GGA-PBEsol gives AlBNAs (P3m1, trigonal) a bulk modulus K of 153 GPa.

SevenNet-l3i5 (machine-learned potential) predicts that AuAg2PdIn (R3m) has a bulk modulus K of 94 GPa.

PET-OMat-S (machine-learned potential) predicts that Zr2TaMoC4 (C2/m) has a bulk modulus K of 267 GPa.

When unstrained MgO (phase not stated) is measured, the bulk modulus is 166 GPa (293 K, cubic, from single-crystal elastic constants). PET-OMat-S (machine-learned potential) gives wurtzite magnesium monoxide (lattice parameters set to ZnO values) a bulk modulus K of 107 GPa.

r²SCAN+D3(BJ) gives Cd<sub>3</sub>S<sub>2</sub>Te (I-4m2, tetragonal) a bulk modulus K of 55 GPa.

GGA-PBE gives TiTlCsCl<sub>6</sub> (P3m1, trigonal) a bulk modulus K of 7 GPa.

When Ta (Im-3m) is measured, the bulk modulus is 200 GPa (300 K). EAM (force field) gives Ta (Im-3m) a bulk modulus K of 192 GPa.

PET-OMat-S (machine-learned potential) predicts that Al<sub>2</sub>ZnNi<sub>2</sub>Fe (Pm, monoclinic) has a bulk modulus K of 155 GPa.

r²SCAN+D4 gives In<sub>2</sub>Au (Fm-3m, cubic) a bulk modulus K of 73 GPa.

MACE-MPA-0 (machine-learned potential) gives TaBiPb<sub>2</sub>O<sub>6</sub> (R-3, rhombohedral) a bulk modulus K of 101 GPa.

GGA-PBE predicts that copper monoxide (P6<sub>3</sub>mc, hexagonal) has a bulk modulus K of 128 GPa.

GGA-PBE gives SnGeO4 (Cmmm) a bulk modulus K of 173 GPa.

PET-OMat-S (machine-learned potential) predicts that Al<sub>2</sub>NP (P3m1, trigonal) has a bulk modulus K of 113 GPa.

PET-MAD-S 1.6 (machine-learned potential) gives ScIn<sub>5</sub>N<sub>6</sub> (P31m, trigonal) a bulk modulus K of 136 GPa.

PET-OMat-S (machine-learned potential) gives Al<sub>3</sub>Ni<sub>3</sub>Zr<sub>2</sub>Y (Cm, monoclinic) a bulk modulus K of 115 GPa.

GGA-PBE gives ordered In<sub>0.75</sub>Ga<sub>0.25</sub>N (P-43m, cubic) a bulk modulus K of 131 GPa.